Computed values

DFT (r2SCAN) gives RuNa₂Cl₆ (space group P2₁/c, #14) a size of the Ru NMR quadrupolar coupling C_Q of 226 MHz and a frequency of the uppermost Ru NQR line of 67.4 MHz.
DFT (r2SCAN) gives cubic Cu₃B₇O₁₃I boracite a spacing between the uppermost valence band and the next one of like spin of 0.00 eV.
r2SCAN+rVV10 shifted to the HSE06 gap predicts that C₁₃H₈BrNO₃S (space group P1̄, #2) has a refractive index in the long-wavelength limit of 2.02, an optical dielectric constant of 4.09, a refractive index at a wavelength of 589 nm of 2.25, a double refraction at long wavelengths of 0.795, a Δn(589 nm) of 1.183 and an absorption threshold for vertical transitions at α = 1 μm⁻¹ of 2.62 eV.
DFT (r2SCAN) predicts that Sc2Fe3Ru (space group R-3m) has a calculated band gap of 0.00 eV.